Relaxed structures from a DFT study of interstitial Au at the perfect screw dislocation in Si (Fd-3m)

They can include metastable forms and reference structures, such as a clean host or a free molecule. Learned potentials proposed many of the starting structures, and made any amorphous part.

The defect in the dipole's cell (AuSi576, charge +1), relaxed in r2SCAN:
577
Lattice="20.3435 -18.8596 1.9249 19.8426 18.8596 -1.9245 0 0 15.3992" pbc="T T T"
Si 28.871 9.84 -0.911
Si 26.627 6.738 -0.678
Si 13.279 8.962 -0.697
Si 26.64 9.087 -0.694
Si 13.275 6.607 -0.627
Si 15.5 9.761 -0.556
Si 24.406 13.014 -0.564
Si 17.758 5.869 -0.455
Si 24.417 5.927 -0.49
Si 19.968 9.035 -0.487
Si 22.187 9.845 -0.517
Si 15.502 12.117 -0.536
Si 22.185 12.203 -0.483
Si 17.718 12.927 -0.459
Si 24.422 3.571 -0.355
Si 19.974 6.679 -0.433
Si 22.216 2.759 -0.274
Si 17.786 3.516 -0.31
Si 17.701 15.283 -0.347
Si 19.913 16.1 -0.314
Si 19.855 18.451 -0.083
Si 13.569 -0.454 0.049
Si 26.669 -0.379 0.043
Si 15.733 0.36 -0.025
Si 39.069 0.378 -0.032
Si 5.599 0.446 0.069
Si 34.578 3.472 0.075
Si 28.797 0.508 0.339
Si 5.491 2.789 0.342
Si 24.638 -3.511 0.401
Si 13.501 -2.813 0.361
Si 26.859 -2.707 0.542
Si 11.316 -3.699 0.648
Si 7.722 3.511 0.597
Si 11.299 -6.017 0.728
Si 7.711 5.885 0.694
Si 29.137 -6.669 0.83
Si 9.924 6.653 1.044
Si 29.943 6.798 1.006
Si 9.922 9.018 0.962
Si 29.98 9.128 1.003
Si 9.043 -6.665 1.063
Si 31.352 -5.894 1.162
Si 31.331 -3.513 1.242
Si 12.157 9.764 1.179
Si 12.206 2.676 1.347
Au 32.327 3.146 1.291
Si 14.407 5.84 1.345
Si 27.707 6.045 1.262
Si 25.532 9.862 1.275
Si 25.537 12.225 1.316
Si 6.763 -2.658 1.376
Si 27.56 3.73 1.429
Si 16.63 6.636 1.444
Si 23.307 6.71 1.443
Si 16.625 8.99 1.382
Si 23.308 9.067 1.395
Si 18.843 9.8 1.434
Si 14.366 12.935 1.351
Si 4.546 -3.483 1.493
Si 33.548 -2.744 1.451
Si 14.425 3.483 1.495
Si 21.092 5.899 1.503
Si 18.839 12.155 1.46
Si 21.055 12.964 1.461
Si 10.288 -0.549 1.599
Si 25.435 2.79 1.628
Si 21.114 3.543 1.642
Si 21.034 15.318 1.581
Si 33.433 -0.36 1.683
Si 18.907 2.728 1.65
Si 35.685 0.355 1.824
Si 23.322 -0.394 1.937
Si 2.201 0.416 1.882
Si 12.406 0.353 1.883
Si 18.985 0.379 1.914
Si 25.484 0.425 1.873
Si 16.779 -0.435 1.959
Si 6.683 -0.334 2.013
Si 19.181 -16.131 2.144
Si 35.56 2.696 2.115
Si 21.386 -15.307 2.18
Si 21.269 -3.548 2.213
Si 16.829 -2.788 2.188
Si 21.35 -12.953 2.315
Si 19.081 -6.706 2.335
Si 21.3 -5.901 2.347
Si 14.617 -3.589 2.291
Si 23.479 -2.734 2.262
Si 4.369 3.577 2.268
Si 14.653 -13.036 2.431
Si 16.882 -12.222 2.351
Si 23.568 -12.148 2.394
Si 16.868 -9.863 2.415
Si 23.563 -9.791 2.432
Si 19.092 -9.062 2.372
Si 14.628 -5.942 2.421
Si 25.785 -6.629 2.511
Si 10.153 -2.769 2.515
Si 12.398 -9.082 2.638
Si 25.783 -8.984 2.571
Si 12.412 -6.734 2.639
Si 28.03 -3.494 2.585
Si 8.822 2.87 2.641
Si 28.022 -5.863 2.697
Si 8.715 0.566 2.921
Si 28.779 0.573 2.861
Si 31.073 6.068 2.894
Si 30.853 3.772 3.001
Si 11.059 5.849 3.037
Si 28.859 9.889 2.982
Si 32.5 -6.742 3.084
Si 7.925 -5.852 3.057
Si 7.943 -3.486 3.157
Si 30.24 -2.762 3.202
Si 28.72 2.876 3.248
Si 11.067 3.483 3.178
Si 13.282 6.633 3.225
Si 26.618 6.755 3.239
Si 13.274 8.996 3.152
Si 26.635 9.108 3.197
Si 15.5 9.779 3.278
Si 22.185 9.838 3.332
Si 15.494 12.137 3.283
Si 24.404 13.003 3.277
Si 34.69 -3.555 3.373
Si 17.754 5.858 3.393
Si 24.406 5.942 3.381
Si 19.97 6.672 3.416
Si 19.966 9.028 3.36
Si 22.185 12.194 3.363
Si 17.714 12.938 3.381
Si 36.914 -2.779 3.502
Si 3.399 -2.719 3.47
Si 15.563 2.694 3.479
Si 17.779 3.505 3.539
Si 24.381 3.588 3.548
Si 17.697 15.294 3.488
Si 19.909 16.105 3.529
Si 22.194 2.763 3.612
Si 36.864 -0.424 3.713
Si 26.746 -0.342 3.749
Si 3.252 -0.379 3.793
Si 15.606 0.353 3.834
Si 32.457 0.414 3.784
Si 39.075 0.385 3.783
Si 19.845 18.456 3.774
Si 13.38 -0.46 3.932
Si 20.093 -0.41 3.87
Si 5.415 0.438 3.881
Si 22.281 0.41 3.852
Si 22.506 -16.095 4.076
Si 17.976 -15.34 4.058
Si 17.946 -3.574 4.128
Si 20.156 -2.761 4.109
Si 30.373 -0.543 4.138
Si 20.223 -12.184 4.247
Si 24.626 -3.493 4.248
Si 13.489 -2.803 4.21
Si 5.49 2.796 4.185
Si 34.484 3.499 4.175
Si 17.997 -12.989 4.254
Si 24.688 -12.93 4.321
Si 20.213 -9.827 4.298
Si 22.437 -9.022 4.342
Si 15.75 -6.726 4.332
Si 22.431 -6.663 4.296
Si 17.968 -5.928 4.255
Si 13.516 -12.24 4.442
Si 15.751 -9.082 4.361
Si 24.654 -5.855 4.392
Si 26.846 -2.671 4.368
Si 26.91 -12.149 4.496
Si 13.531 -9.884 4.508
Si 26.909 -9.795 4.511
Si 11.257 -3.519 4.463
Si 32.262 2.71 4.495
Si 7.669 3.687 4.479
Si 11.259 -5.892 4.568
Si 7.671 6.005 4.557
Si 29.143 -6.685 4.684
Si 29.137 -9.044 4.757
Si 9.927 9.023 4.812
Si 9.033 -6.621 4.942
Si 9.922 6.666 4.887
Si 29.956 6.781 4.863
Si 29.987 9.116 4.864
Si 31.395 -6.018 4.998
Si 31.406 -3.697 5.062
Si 27.762 5.925 5.118
Si 12.156 9.771 5.054
Si 25.511 9.892 5.138
Si 6.774 -2.692 5.2
Si 12.217 2.647 5.225
Si 14.406 5.829 5.19
Si 16.625 8.991 5.219
Si 25.52 12.243 5.179
Si 14.386 12.893 5.206
Si 4.553 -3.5 5.331
Si 33.59 -2.797 5.317
Si 14.435 3.467 5.349
Si 27.717 3.548 5.278
Si 16.629 6.633 5.288
Si 23.296 6.718 5.307
Si 23.298 9.075 5.255
Si 18.844 9.801 5.279
Si 18.842 12.158 5.299
Si 21.061 12.969 5.305
Si 8.697 0.532 5.44
Si 21.083 5.905 5.359
Si 21.044 15.326 5.42
Si 18.891 2.731 5.509
Si 25.514 2.79 5.469
Si 21.093 3.551 5.512
Si 33.657 -0.428 5.598
Si 6.577 -0.368 5.717
Si 18.965 0.38 5.744
Si 25.67 0.442 5.697
Si 35.83 0.362 5.7
Si 16.776 -0.438 5.764
Si 23.449 -0.379 5.782
Si 2.207 0.414 5.769
Si 12.303 0.323 5.878
Si 19.13 -16.125 5.952
Si 21.357 -15.314 6
Si 16.822 -2.787 6.029
Si 35.673 2.702 6.015
Si 14.612 -3.593 6.138
Si 21.282 -3.536 6.067
Si 23.497 -2.722 6.121
Si 4.369 3.575 6.104
Si 21.35 -12.96 6.159
Si 16.875 -12.212 6.208
Si 23.57 -12.156 6.241
Si 19.094 -9.054 6.225
Si 19.087 -6.698 6.189
Si 21.307 -5.891 6.199
Si 14.65 -13.009 6.317
Si 16.871 -9.855 6.27
Si 23.561 -9.801 6.279
Si 14.629 -5.946 6.263
Si 8.83 2.755 6.347
Si 25.789 -9.018 6.413
Si 12.405 -6.721 6.443
Si 25.781 -6.656 6.353
Si 28.004 -3.503 6.404
Si 12.397 -9.077 6.464
Si 28.007 -5.871 6.538
Si 10.162 -2.879 6.511
Si 31.105 3.498 6.568
Si 31.127 5.872 6.649
Si 30.363 -0.572 6.658
Si 10.268 -0.574 6.78
Si 28.867 9.863 6.836
Si 7.905 -5.838 6.933
Si 30.257 -2.884 6.909
Si 11.04 5.843 6.879
Si 32.502 -6.734 6.979
Si 7.911 -3.478 7.047
Si 11.033 3.476 7
Si 26.63 6.746 7.042
Si 13.28 8.959 6.997
Si 26.639 9.095 7.02
Si 13.276 6.605 7.069
Si 15.505 9.75 7.127
Si 15.513 12.099 7.132
Si 24.401 13.019 7.144
Si 34.728 -3.618 7.216
Si 28.896 2.774 7.171
Si 17.755 5.875 7.247
Si 24.42 5.933 7.224
Si 19.963 9.039 7.215
Si 22.182 9.85 7.189
Si 22.18 12.208 7.22
Si 17.724 12.919 7.231
Si 3.418 -2.719 7.31
Si 15.574 2.703 7.342
Si 19.971 6.683 7.273
Si 17.717 15.273 7.335
Si 36.933 -2.798 7.358
Si 17.781 3.521 7.4
Si 24.428 3.578 7.388
Si 19.924 16.095 7.376
Si 32.414 0.327 7.505
Si 22.222 2.764 7.452
Si 3.382 -0.375 7.648
Si 36.906 -0.448 7.596
Si 39.091 0.379 7.65
Si 19.877 18.446 7.6
Si 20.077 -0.408 7.699
Si 26.66 -0.374 7.732
Si 15.734 0.362 7.678
Si 22.283 0.41 7.661
Si 13.57 -0.453 7.751
Si 5.605 0.443 7.761
Si 22.503 -16.091 7.903
Si 18.043 -15.337 7.927
Si 17.939 -3.568 7.976
Si 20.15 -2.758 7.956
Si 28.78 0.534 8.005
Si 5.496 2.787 8.027
Si 34.54 3.472 8.016
Si 18.012 -12.986 8.1
Si 20.23 -12.179 8.092
Si 20.22 -9.825 8.145
Si 22.433 -6.666 8.145
Si 17.962 -5.923 8.105
Si 24.639 -3.509 8.099
Si 13.502 -2.811 8.063
Si 24.692 -12.931 8.176
Si 15.748 -9.082 8.214
Si 22.441 -9.022 8.189
Si 15.742 -6.725 8.185
Si 24.656 -5.867 8.238
Si 26.861 -2.701 8.239
Si 13.516 -12.225 8.296
Si 32.333 2.628 8.299
Si 7.724 3.508 8.289
Si 26.905 -12.131 8.392
Si 13.519 -9.861 8.36
Si 26.905 -9.781 8.386
Si 11.3 -6.014 8.434
Si 11.316 -3.696 8.351
Si 7.71 5.881 8.39
Si 29.14 -6.678 8.527
Si 29.141 -9.041 8.607
Si 9.923 6.647 8.742
Si 30.018 6.66 8.658
Si 9.921 9.009 8.661
Si 30.021 9.028 8.685
Si 9.042 -6.647 8.793
Si 31.358 -5.919 8.86
Si 31.362 -3.547 8.939
Si 27.76 6.009 8.944
Si 12.156 9.749 8.879
Si 12.2 2.677 9.048
Si 14.403 5.842 9.045
Si 25.531 9.863 8.985
Si 25.535 12.227 9.023
Si 14.395 12.851 9.044
Si 33.616 -2.876 9.142
Si 6.759 -2.656 9.085
Si 27.777 3.691 9.067
Si 16.625 6.642 9.145
Si 16.619 8.997 9.083
Si 23.306 9.07 9.101
Si 18.838 9.803 9.136
Si 4.54 -3.479 9.197
Si 14.418 3.485 9.197
Si 21.094 5.902 9.209
Si 23.31 6.713 9.152
Si 18.834 12.157 9.161
Si 21.05 12.968 9.164
Si 10.285 -0.547 9.301
Si 25.583 2.792 9.302
Si 21.029 15.321 9.285
Si 33.558 -0.55 9.361
Si 18.908 2.732 9.36
Si 21.118 3.546 9.358
Si 35.758 0.334 9.52
Si 23.337 -0.385 9.64
Si 2.217 0.414 9.572
Si 12.404 0.354 9.584
Si 18.985 0.381 9.618
Si 25.505 0.43 9.576
Si 16.779 -0.435 9.661
Si 6.677 -0.331 9.717
Si 19.223 -16.126 9.786
Si 21.416 -15.302 9.843
Si 35.816 2.691 9.779
Si 21.276 -3.543 9.912
Si 16.829 -2.788 9.889
Si 21.356 -12.949 10.006
Si 19.086 -6.702 10.035
Si 21.304 -5.897 10.046
Si 14.617 -3.591 9.993
Si 23.487 -2.728 9.961
Si 4.383 3.576 9.955
Si 16.885 -12.221 10.055
Si 23.571 -12.146 10.089
Si 16.874 -9.863 10.118
Si 23.566 -9.79 10.129
Si 19.096 -9.058 10.073
Si 14.629 -5.946 10.123
Si 14.662 -13.027 10.155
Si 25.787 -6.631 10.208
Si 10.15 -2.767 10.217
Si 12.409 -9.089 10.339
Si 25.785 -8.986 10.268
Si 12.413 -6.74 10.342
Si 28.04 -3.502 10.274
Si 8.813 2.87 10.343
Si 28.025 -5.871 10.391
Si 31.212 3.452 10.424
Si 28.808 0.555 10.518
Si 31.176 5.827 10.511
Si 8.711 0.566 10.625
Si 11.055 5.848 10.738
Si 28.888 9.825 10.658
Si 32.505 -6.763 10.785
Si 7.923 -5.846 10.775
Si 7.94 -3.48 10.87
Si 30.258 -2.791 10.883
Si 28.95 2.845 10.907
Si 11.058 3.482 10.879
Si 13.278 6.632 10.929
Si 26.654 6.722 10.92
Si 13.272 8.993 10.858
Si 26.653 9.08 10.887
Si 15.499 9.771 10.994
Si 22.179 9.841 11.034
Si 15.496 12.125 11.011
Si 24.399 13.006 10.98
Si 34.753 -3.675 11.05
Si 17.748 5.864 11.095
Si 24.433 5.93 11.073
Si 19.965 6.676 11.116
Si 19.961 9.032 11.062
Si 22.179 12.198 11.066
Si 17.714 12.93 11.092
Si 36.945 -2.817 11.197
Si 3.393 -2.716 11.175
Si 15.556 2.694 11.179
Si 17.769 3.509 11.239
Si 24.465 3.575 11.218
Si 17.698 15.284 11.205
Si 19.907 16.102 11.241
Si 22.249 2.763 11.3
Si 36.927 -0.464 11.396
Si 26.779 -0.348 11.442
Si 32.612 0.18 11.383
Si 3.246 -0.376 11.498
Si 15.602 0.352 11.534
Si 39.123 0.37 11.477
Si 19.844 18.452 11.493
Si 13.377 -0.462 11.632
Si 20.101 -0.407 11.57
Si 5.409 0.441 11.585
Si 22.293 0.412 11.553
Si 18.147 -15.337 11.737
Si 34.787 3.498 11.736
Si 22.527 -16.095 11.751
Si 17.949 -3.572 11.828
Si 20.161 -2.758 11.808
Si 30.424 -0.563 11.762
Si 18.027 -12.987 11.948
Si 20.241 -12.175 11.946
Si 24.635 -3.492 11.943
Si 13.487 -2.806 11.91
Si 32.727 2.47 11.894
Si 5.478 2.798 11.891
Si 24.69 -12.932 12.017
Si 20.225 -9.82 11.997
Si 22.446 -9.017 12.04
Si 15.753 -6.728 12.033
Si 22.437 -6.659 11.994
Si 17.971 -5.927 11.955
Si 13.545 -12.241 12.137
Si 15.758 -9.085 12.063
Si 24.659 -5.854 12.09
Si 26.857 -2.677 12.058
Si 26.911 -12.153 12.194
Si 13.539 -9.888 12.212
Si 26.906 -9.8 12.209
Si 11.254 -3.525 12.162
Si 7.66 3.686 12.183
Si 11.26 -5.899 12.265
Si 7.668 6.004 12.259
Si 29.137 -6.699 12.381
Si 29.134 -9.054 12.456
Si 30.01 6.634 12.499
Si 9.924 9.023 12.515
Si 30.018 9.01 12.528
Si 9.047 -6.665 12.633
Si 9.919 6.665 12.59
Si 31.389 -6.043 12.696
Si 31.402 -3.729 12.756
Si 27.788 5.89 12.81
Si 12.153 9.772 12.76
Si 25.518 9.88 12.821
Si 6.767 -2.684 12.903
Si 12.211 2.647 12.925
Si 27.832 3.521 12.936
Si 14.403 5.829 12.893
Si 16.621 8.993 12.935
Si 23.302 9.068 12.945
Si 25.523 12.234 12.869
Si 14.38 12.892 12.939
Si 4.547 -3.497 13.035
Si 33.64 -2.975 12.976
Si 14.428 3.466 13.049
Si 16.625 6.635 12.995
Si 23.302 6.711 12.991
Si 18.842 9.801 12.985
Si 18.839 12.158 13.01
Si 21.057 12.97 13.011
Si 8.693 0.534 13.144
Si 25.591 2.777 13.149
Si 21.086 5.903 13.051
Si 21.039 15.326 13.132
Si 33.764 -0.672 13.201
Si 18.897 2.729 13.195
Si 21.105 3.548 13.186
Si 6.571 -0.362 13.423
Si 35.87 0.3 13.366
Si 18.964 0.378 13.439
Si 25.698 0.43 13.393
Si 16.775 -0.44 13.462
Si 23.466 -0.378 13.48
Si 2.205 0.414 13.482
Si 19.24 -16.137 13.638
Si 12.3 0.323 13.577
Si 35.849 2.66 13.615
Si 21.429 -15.314 13.699
Si 16.821 -2.79 13.728
Si 14.61 -3.597 13.836
Si 21.288 -3.534 13.765
Si 23.506 -2.722 13.818
Si 4.366 3.576 13.823
Si 21.363 -12.96 13.858
Si 16.9 -12.211 13.907
Si 23.578 -12.154 13.942
Si 19.103 -9.05 13.925
Si 19.092 -6.695 13.889
Si 21.312 -5.889 13.898
Si 14.684 -13.029 13.999
Si 16.882 -9.854 13.97
Si 23.565 -9.799 13.979
Si 14.626 -5.952 13.962
Si 25.79 -9.02 14.113
Si 12.401 -6.73 14.141
Si 25.779 -6.659 14.052
Si 27.994 -3.514 14.097
Si 8.824 2.756 14.051
Si 12.398 -9.087 14.155
Si 28.003 -5.878 14.235
Si 10.161 -2.881 14.207
Si 30.333 -0.588 14.277
Si 32.578 2.389 14.258
Si 10.266 -0.576 14.479
Si 31.094 5.968 14.463
Si 7.908 -5.85 14.612
Si 30.239 -2.89 14.59
Si 11.039 5.844 14.581
Si 32.495 -6.733 14.689
Si 7.912 -3.487 14.736
Si 11.029 3.477 14.702
Si 32.467 0.157 14.947
Si 30.791 3.701 14.917
Si 34.71 -3.616 14.968
Si 3.413 -2.718 15.017
Si 15.577 2.701 15.036
Si 28.693 2.772 15.036
Si 36.92 -2.801 15.072
Si 36.882 -0.45 15.316
Si 3.376 -0.375 15.36
Si 20.076 -0.411 15.394
Si 22.282 0.406 15.352
Si 22.501 -16.093 15.634
Si 18.165 -15.344 15.605
Si 17.938 -3.57 15.673
Si 20.15 -2.761 15.653
Si 18.028 -12.993 15.799
Si 20.241 -12.179 15.794
Si 20.224 -9.824 15.846
Si 22.434 -6.666 15.845
Si 17.961 -5.926 15.803
Si 24.691 -12.929 15.881
Si 15.745 -9.086 15.91
Si 22.444 -9.021 15.89
Si 15.74 -6.728 15.883
Si 24.656 -5.868 15.939
Si 13.514 -12.236 15.983
Si 26.905 -12.128 16.095
Si 13.512 -9.866 16.053
Si 26.906 -9.778 16.089
Si 29.141 -9.033 16.31
